| Compound | Space group | System | Functional | Remark | Effective mass of electrons [m_0] | measured |
|---|---|---|---|---|---|---|
| Al₄GaN₃As₂ | P1 | - | LDA | doubtful | 0.30 | - |
| AlGeO₃ | P3̄1m | - | MS-PBEl | - | 0.41 | - |
| ZnScAlSnN₄ | Pm | - | PBEsol | - | 0.18 | - |
| lead(II) oxide (PbO) | Pnma | - | LAK | doubtful | 0.31 | - |
| Zn4Si3GeO12 | Cm | - | PBEsol | - | 0.41 | - |
| LuScS2Br2 | Pmm2 | sheet, 2 layers | r2SCAN+D3(BJ) | - | 1.16 | - |
| MgBeZn₂Te₄ | P3m1 | - | PBEsol | - | 0.13 | - |
| ordered GaSe₀.₅S₀.₅ | R3m | two-dimensional structure, layer number N = 1 | LDA | doubtful | 0.44 | - |
| InGa₃P₃As | Pm | - | PBEsol | - | 0.09 | - |
| CsPb₂F₅ | I4/mmm | - | LDA | - | 0.43 | - |
| Au₂HgSiSTe₃ | Cm | - | r2SCAN | doubtful | 0.25 | - |
| AlGaSe₃ | Cc | - | PBEsol | doubtful | 0.23 | - |
| Cs₂GeF₂Cl₄ | I4/mmm | - | r2SCAN | - | 0.77 | - |
| tungsten ditelluride (WTe₂) | P6̄m2 | - | rVV10 | doubtful | 0.48 | - |
| LuH₂Br | R3̄m | - | rVV10 | doubtful | 0.62 | - |
| 2H-SnS2 | P-3m1 | sheet, 5 layers | PBEsol+D3(BJ) | - | 0.38 | - |
| Na₃BrI₂ | I4/mmm | - | PBEsol | - | 0.28 | - |
| diphosphorus trisulfide (P₂S₃) | Pmn2₁ | two-dimensional structure, 4-layer | rVV10 | - | 1.47 | - |
| HfSeH₂ | R3̄m | - | r2SCAN+D3(BJ) | - | 0.50 | - |
| Na2LiRh3S6 | R-3 | - | r2SCAN+rVV10 | - | 0.41 | - |
| SrAg2S2 | P-3m1 | - | LDA | - | 0.12 | - |
| Cs3RbAg2PAs | Pm | - | HLE16 | - | 0.43 | - |
| Sr₂ZnSeO₆ | Fm3̄m | - | HSE06 | - | 0.26 | - |
| SbAs₃Se₈ | Cm | - | r2SCAN | - | 0.32 | - |
| Sc₄SeS₃Te₂ | Cm | - | r2SCAN+rVV10 | doubtful | 0.54 | - |
| InAl4GaSe5S | Cm | - | r2SCAN-L | doubtful | 0.45 | - |
| aluminum vanadate (AlVO₄) | C2/m | - | BEEF-vdW | doubtful | 3.11 | - |
| InSbO3 | R-3 | - | HSEsol | doubtful | 1.30 | - |
| silicon carbide (SiC) | R3m | - | LDA | - | 0.34 | SiC (phase not stated): electron mass 0.6 m_e (mean value) |
| Cs₃Ag₂Cl₃IBr | I4̄m2 | - | mTASK | - | 0.46 | - |
| Be₂Si₂AsP₃ | Pm | - | r2SCAN | doubtful: the gap is so narrow that the bands may be inverted | 0.35 | - |
| Zn₂PbMnO₆ | R3 | - | PBEsol | - | 0.90 | - |